Computed values

[DFT (PBEsol)] ordered FeAl1.5Ga0.5 (space group C2), -0.5% biaxial strain parallel to (001): lowest optical phonon at the zone centre (negative if imaginary) = 114.7 cm⁻¹
[rVV10] ordered CdS0.5Te0.5 (space group Pmn2_1): lowest optical phonon at the zone centre (negative if imaginary) = 28.82 cm⁻¹
[HSE06 hybrid DFT] Sn2PbSi5 (space group P-42m), cell parameters taken from Sn2GeSi5: lowest optical phonon at the zone centre (negative if imaginary) = 49.15 cm⁻¹
[PET-OMat-S (machine-learned potential)] K2AgIrCl6 (space group P-3m1): lowest optical phonon at the zone centre (negative if imaginary) = -37.64 cm⁻¹